Calculated properties

We ran PBEsol on InAlAsP (Pmm2) and found that its conduction-band effective mass is 0.10 m_e.

We ran r²SCAN on trigonal H2CaCdO2Cl2 (P3m1) (periodic 2/2 multilayer) and found that its conduction-band effective mass is 0.54 m_e.

We ran PBE on tetragonal ScCdInC2 (P-4m2) and found that its conduction-band effective mass is 0.21 m_e.

We ran PBE+D3(BJ) on trigonal ordered Mo0.5W0.5S0.5Se1.5 (P3m1) (periodic 2/2 multilayer) and found that its conduction-band effective mass is 0.54 m_e.

We ran PBE on MgCdTe2 (P-4m2) and found that its conduction-band effective mass is 0.13 m_e.

We ran PBE+D3 on trigonal ZnPbHg2S2Te2 (P3m1) (periodic 1/1 multilayer) (remark: doubtful: the gap is so narrow that the bands may be inverted) and found that its conduction-band effective mass is 0.07 m_e.

When trigonal ordered MoS0.5Se1.5 (P3m1) is calculated with RPBE, the conduction-band effective mass is 0.57 m_e.

When orthorhombic ordered Ba0.5Sr0.5ZrO3 (Pmma) (periodic 2/2 multilayer) is calculated with LAK, the conduction-band effective mass is 0.54 m_e.

When tetragonal ordered Na0.5Li0.5BiTe2 (I-4m2) (periodic 1/1 multilayer) is calculated with PBEsol, the conduction-band effective mass is 0.06 m_e.

When Al2InGaP2As2 (R3m) (1 + 1 superlattice) is calculated with LDA, the conduction-band effective mass is 0.09 m_e.

We ran LDA on orthorhombic ordered In0.5Ga0.25Al0.25As0.5P0.5 (Pmm2) (periodic 1/1 multilayer) and found that its conduction-band effective mass is 0.07 m_e.

When Al2PAs (P-4m2) is calculated with GLLB-SC, the conduction-band effective mass is 0.31 m_e.